1. Nb2Mn3Mo (#166): GGA-PBEsol bulk modulus 222 GPa
2. Pb3SSeTe (P3m1): GGA-PBEsol electron effective mass 0.12 m_e
3. TiSn3S6Te2 (#156): r2SCAN+D3(BJ) computed band gap 0.00 eV
4. BaCu2As2 (#129): GGA-PBEsol volume 19.2 Å³/atom
5. Cd2SeTe (#115), +1% strain applied along the [100] axis: GGA-PBEsol electron effective mass 0.04 m_e
6. C2H3P5O2 (#19): optB86b-vdW hole mass (harmonic mean over directions) 2.084 m_e
7. Au4Ge (#87): GGA-PBEsol density of states within about 0.2 eV of the Fermi level 0.316 states/eV per atom, shear modulus (Hill average) 21.67 GPa, Young's modulus (Hill average) 61.98 GPa, elastic constant C11 170.5 GPa, elastic constant C12 134.0 GPa, elastic constant C13 140.1 GPa
8. Zr2FeN (#194): HSE12s largest spin moment on one atom 2.655 μB
9. HfS2 (Pca21): r²SCAN bulk modulus 104 GPa [experiment: HfS2 (P-3m1): bulk modulus = 31.9 GPa]
10. Li2PdBr6 (#148): LDA volume 22.6 Å³/atom
11. ReSTe (#216), +3% biaxial strain parallel to (111): mBJ computed band gap 0.00 eV
12. BaBiCuTe3 (#63): B1WC computed smallest direct gap 1.711 eV
13. O3-sodium cobalt oxide (#166), +0.5% strain applied along the [1-100] axis: HSE03 computed smallest direct gap 3.923 eV
14. HfN (P-62m), -1.5% biaxial strain in the (0001) plane: GGA-PBEsol energy relative to the unstrained cell 9.363 meV/atom, mean in-plane stress, positive in tension -7.796 GPa
15. SiS (Imma): LC-ωPBE computed smallest direct gap 5.578 eV
16. ZnFe2CrO6 (#146): TM (remark: doubtful: it includes the strain energy of another functional's geometry) formation energy -1.53 eV/atom